{"formula": "GeSi₅", "sg": "P3̄m1", "case": "[0001] axis strained uniaxially by +2%", "xc": "LDA", "remark": "doubtful: the gap is so narrow that the bands may be inverted", "hole mass (harmonic mean over directions) [m_e]": 0.178}
{"formula": "C₁₀H₁₆N₂Se₂", "sg": "P1̄", "case": "under an applied pressure of 1 GPa", "xc": "r2SCAN+D3(BJ)", "hole mass (harmonic mean over directions) [m_e]": 2.106}
{"formula": "KBaHgSb", "sg": "P-43m", "xc": "SCAN", "hole mass (harmonic mean over directions) [m_e]": 0.279}
{"formula": "Sr₅Se₂S₂Te", "sg": "Immm", "xc": "GAM", "hole mass (harmonic mean over directions) [m_e]": 0.514}
{"formula": "SrTl₂MoWO₈", "sg": "R3m", "xc": "GGA-PBEsol", "hole mass (harmonic mean over directions) [m_e]": 1.144}
{"formula": "POF", "sg": "P2₁", "xc": "HSE06+D3", "remark": "doubtful", "hole mass (harmonic mean over directions) [m_e]": 1.190}
{"formula": "oxammite (C₂H₁₀N₂O₅)", "case": "under an applied pressure of 2 GPa", "xc": "TASK", "remark": "doubtful", "hole mass (harmonic mean over directions) [m_e]": 5.261}
{"formula": "O1-NiO₂", "xc": "r2SCAN+D3(BJ)", "remark": "doubtful", "hole mass (harmonic mean over directions) [m_e]": 3.414}
{"formula": "C₄H₁₂CdI₂N₄S₄", "sg": "Fdd2", "xc": "r2SCAN+D3(BJ)", "remark": "doubtful", "hole mass (harmonic mean over directions) [m_e]": 4.031}
{"formula": "SrZrO3", "sg": "Cmcm", "case": "+1.8% shear strain between [100] and [001]", "xc": "r²SCAN", "remark": "doubtful", "hole mass (harmonic mean over directions) [m_e]": 1.827}
{"formula": "NaAg₂AlCl₆", "sg": "R3", "case": "ε_biax = +2.4% in the (101̄0) plane, all other strains zero", "xc": "r²SCAN", "hole mass (harmonic mean over directions) [m_e]": 4.553, "mean in-plane stress, positive in tension [GPa]": 1.525}
{"formula": "Na₆AsPS₈", "sg": "Pm", "case": "[001] axis strained uniaxially by +2%", "xc": "GGA-PBEsol", "remark": "doubtful", "hole mass (harmonic mean over directions) [m_e]": 4.282}
{"formula": "Cs₂AuH₅", "sg": "I4mm", "case": "ε_biax = -3% in the (001) plane, all other strains zero", "xc": "GGA-PBEsol", "hole mass (harmonic mean over directions) [m_e]": 1.074, "energy relative to the unstrained cell [meV/atom]": 4.080, "mean in-plane stress, positive in tension [GPa]": -0.896}
{"formula": "AgZnGaS₃", "sg": "Cm", "case": "ε_biax = +2% in the (001) plane, all other strains zero", "xc": "mBJ", "remark": "doubtful", "hole mass (harmonic mean over directions) [m_e]": 1.577}
{"formula": "BSe", "sg": "R3̄m", "case": "under an applied pressure of 4 GPa", "xc": "r2SCAN+D4", "hole mass (harmonic mean over directions) [m_e]": 0.443}
{"formula": "C5H4N2O3Se2", "sg": "P-1", "xc": "r2SCAN+D3(BJ)", "hole mass (harmonic mean over directions) [m_e]": 2.218}
{"formula": "Ag₃GeF₇", "sg": "R3m", "case": "in the Ag₃TiF₇ lattice", "xc": "HSE", "remark": "doubtful", "hole mass (harmonic mean over directions) [m_e]": 3.328}
{"formula": "X2-Y2SiO5", "sg": "C2/c", "case": "+2% biaxial strain in the (001) plane, other dimensions held", "xc": "r²SCAN", "remark": "doubtful", "hole mass (harmonic mean over directions) [m_e]": 2.087}
{"formula": "C₆H₂F₄O₂", "sg": "P2₁/c", "case": "under an applied pressure of 1.5 GPa", "xc": "rVV10", "remark": "doubtful", "hole mass (harmonic mean over directions) [m_e]": 7.159}
{"formula": "Hf₃ZrO₈", "sg": "P4̄m2", "xc": "vdW-DF-C09", "remark": "doubtful", "hole mass (harmonic mean over directions) [m_e]": 1.188}
{"formula": "SrTi₃O₇", "sg": "P2₁/m", "case": "[100] axis strained uniaxially by -1%", "xc": "r²SCAN", "hole mass (harmonic mean over directions) [m_e]": 2.268, "energy relative to the unstrained cell [meV/atom]": 0.750, "uniaxial stress, positive in tension [GPa]": -1.753}
{"formula": "Pb₃P₂Se₆", "sg": "P3̄", "case": "[11̄00] axis strained uniaxially by +1%", "xc": "r²SCAN", "hole mass (harmonic mean over directions) [m_e]": 0.322, "energy relative to the unstrained cell [meV/atom]": 0.197, "uniaxial stress, positive in tension [GPa]": 0.238}
{"formula": "Ge₄Se₃Te", "sg": "Pm", "case": "[010] axis strained uniaxially by -1.6%", "xc": "r2SCAN+rVV10", "hole mass (harmonic mean over directions) [m_e]": 0.394, "energy relative to the unstrained cell [meV/atom]": 1.146, "uniaxial stress, positive in tension [GPa]": -0.951}
{"formula": "Cs₂GeClBr₃", "sg": "Immm", "case": "ε_biax = -1% in the (001) plane", "xc": "GGA-PBEsol", "hole mass (harmonic mean over directions) [m_e]": 0.149, "energy relative to the unstrained cell [meV/atom]": 1.194, "mean in-plane stress, positive in tension [GPa]": -0.509}